First-principles data

compound	case	theory	remark	core-level Rh 3d5/2 binding energy (from the Fermi level, calibrated to one measured line) [eV]	core-level Rh 3d5/2 binding-energy shift (relative to the substrate's own line) [eV]	initial-state part of the Rh 3d5/2 shift (relative to the substrate's own line) [eV]	final-state (screening) part of the Rh 3d5/2 shift (relative to the substrate's own line) [eV]
bare Rh(111)	surface Rh atom (bonded to H and 9 Rh, and to S of the adsorbate; 0.1 Å above the adsorbate-free surface's top heavy atom; one of 2 alike) beside reacted H2S (split into S (on Rh) and 2 × H (on Rh)), coverage 1.01 per nm²	r²SCAN ΔSCF on r²SCAN+rVV10 geometries	other products may be lower	307.14	-0.08	-0.25	0.17